Simulation summary

Within r²SCAN+U, Ba$_2$MnO$_3$ (space group C2/c, No. 15) is found to have a calculated density of 5.86 g/cc and an E$_{hull}$ (compound itself excluded from the hull) of -20 meV/atom. LiBaNiGe (space group P21/m) was studied in DFT-PBE, where its cell volume per atom equals 23.4 Å³/atom.